DFT results

gaseous HfMe4, name: tetramethylhafnium
functional: ωB97M-V without VV10//ωB97X-D3(BJ)
remark: not checked against measurements
mean static electronic polarisability: 14.5 Å³

single Cu atom on freestanding 1H-MoTe2 monolayer with an Te divacancy formed by removing the top and bottom Te atoms of one column
functional: HSE06+rVV10 on r²SCAN+rVV10 geometries
remark: the same calculation in r2SCAN+rVV10 missed its lab check
binding strength at the deepest site, measured from the isolated atom (positive if bound): 2.99 eV
transition-state energy relative to the isolated atom, for passage through the sheet: -2.13 eV
ΔE_min (ref. adatom on pristine sheet): -1.49 eV
transition-state energy for passing through the sheet, relative to an adatom on the pristine sheet: -0.64 eV